* diamond-cubic germanium: WC computed energy gap 0.00 eV